crystal & symmetry & system & method & d$_{min}$(B-O) [Å] & off-centre distance of boron from the closest ideal iridium site (vacated) [Å] & boron hopping distance [Å] \\
\hline
tetragonal IrO$_2$ & P4$_2$/mnm, no. 136 & B hopping between interstitial positions, at the highest saddle for 3D diffusion, B coordinated by 2 O, host Ir displaced off lattice sites & r²SCAN & 1.39 & 0.86 & 1.19 \\